DFT results

| formula | symmetry | system | functional | remark | result |
|---|---|---|---|---|---|
| A15 Cr3Si | - | manganese on the silicon site, site fraction 1/8 | GGA-PBEsol | - | ΔE_sub 2.05 eV |
| AuBr4Cl2Cs2Cu | I4/mmm | (1 0 0) surface, 14.9 Å slab | HSE06 hybrid DFT | - | IP 6.51 eV |
| Hg4SeTe3 | Pmn21 | - | HSE06 hybrid DFT | - | theoretical E_LUMO − E_HOMO 0.046 eV |
| Ag3CuS8Sb4 | Pm | - | r2SCAN meta-GGA | - | E_f -0.27 eV per atom |
| Mg3Sc2SiO8 | Cm | Bi substituting for Mg (site 1 of 3), 1 in 6 | MS-B86bl | - | net μ_spin per cell 1 μB; maximum site-projected spin moment 0.286 μB |
| Cd3S4Se2Zn3 | C2 | (1 0 0) surface, 6.0 Å slab | HSE06 hybrid DFT | - | surface energy 0.39 J m⁻² |
| FeLuNO | P4/mmm | (1 1 0) surface, 9.2 Å slab | HSE06 hybrid DFT | - | maximum site-projected spin moment 3.621 μB |
| CsRbAg2ZrTe4 | P2 | Bi substituting for Te (site 1 of 2), 1 in 16 | GGA-PBEsol | - | ΔE_sub 1.89 eV |
| AlGaS4Sr | P4/nbm | (1 0 0) surface, 11.0 Å slab | HSE12s+SOC | - | theoretical minimum direct energy gap 4.062 eV |
| La2WO6 | P21/c | neutral La vacancy, 36-atom cell | r2SCAN meta-GGA | - | maximum site-projected spin moment 0.688 μB |
| LaMnF5 | C2/c | Fe substituting for Mn, 1 in 4 | GGA-PBEsol | not the ground state; doubtful | theoretical widest band gap in the vicinity of the Fermi level 0.732 eV |
| Au3Ge | P63/mmc | - | r²SCAN-L | doubtful: it includes the strain energy of another functional's geometry | E_f 0.16 eV per atom |
| Ni3Ta2 | P4/nmm | (1 1 0) surface, 8.9 Å slab | r²SCAN+rVV10 | - | surface energy 2.72 J m⁻² |
| Nb5Se4 | I4/m | - | r²SCAN+rVV10 | - | mean density of states in a window of roughly ±0.4 eV centred on E_F 0.516 states/eV per atom |
| GeN2Sr | P21/c | (0 0 1) surface, 5.2 Å slab | DFT-LDA | - | IP 3.60 eV |
| CoGe2La2 | C2/m | yttrium on the lanthanum site (11-fold site), site fraction 1/12 | optPBE-vdW | doubtful: it includes the strain energy of another functional's geometry | ΔE_sub 0.14 eV |
| CrPd6Pt | P4/mmm | neutral palladium vacancy (site 1 of 2), supercell of 32 atoms | PBEsol+DMFT | - | maximum dynamically screened moment of a d shell in the paramagnetic state 4.285 μB; largest equal-time local magnetic moment of any d shell 4.382 μB |
| Cu3Ni2Pt | P3m1 | - | optPBE-vdW | - | mean density of states in a window of roughly ±0.2 eV centred on E_F 0.903 states/eV per atom; near-E_F spin polarization -26.28 %; maximum site-projected spin moment 0.384 μB |
| Ta5Nb4Pd | P4/mmm | neutral Ta vacancy (next to 8 Nb and 6 Ta), 40-atom cell, from the pure elements | rMS-RPBEl | doubtful: it includes the strain energy of another functional's geometry | defect formation enthalpy ΔH_f 3.23 eV |
| BaSi2 | P6/mmm | Li substituting for Si, 1 in 24 | GGA-PBEsol | - | ΔE_sub -0.48 eV |
| Al2NbNi | P4/mmm | (1 1 0) surface, 6.0 Å slab | BLYP | - | workfunction 4.05 eV |
| Hg3Zn2Te5 | Imm2 | (100) surface, 4.5 Å film | HSE12 | - | IP 5.76 eV |
| As2Cs5Cu | R-3m | - | HSE06 hybrid DFT | - | average electron effective mass 0.22 m_0 |
| HfMgO6Y2 | P21/c | fluorine on the oxygen site (site 3 of 3), site fraction 1/24 | r²SCAN+D3(BJ)-ATM | - | net μ_spin per cell 1 μB; maximum site-projected spin moment 0.208 μB |
| As2CoP2Rh | Pc | - | HSE06 hybrid DFT | - | E_f -0.58 eV per atom |
| N3YZr2 | P-3m1 | (10-10) surface, 14.2 Å slab | HSE06 hybrid DFT | doubtful: it includes the strain energy of another functional's geometry | surface energy 2.74 J m⁻² |
| Cd5PbS3Te3 | Cm | neutral sulfur on the tellurium site (next to 4 Cd), 36-atom cell, μ_i = μ_i(pure element) | HSE06 hybrid DFT | - | defect formation enthalpy ΔH_f -0.09 eV |
| CdSe3Te4Zn6 | Cm | sulfur on the tellurium site (site 2 of 4), site fraction 1/12 | GGA-PBEsol | - | theoretical widest band gap in the vicinity of the Fermi level 0.442 eV; theoretical E_LUMO − E_HOMO 0.442 eV |
| BaCa3Se4 | P4/mmm | (110) surface, 12.2 Å film | r2SCAN meta-GGA | - | IP 4.52 eV |
| InScYZn | F-43m | (1 1 0) surface, 7.5 Å slab | HSE06 hybrid DFT | doubtful: it includes the strain energy of another functional's geometry | surface energy 1.13 J m⁻² |
| At3In | C2/m | - | r²SCAN+D3(BJ) | - | E_f -0.73 eV per atom |
| W3Mo8 | C2/m | Re substituting for Mo (site 4 of 4), 1 in 24 | r²SCAN+SOC | - | mean density of states in a window of roughly ±0.4 eV centred on E_F 0.560 states/eV per atom |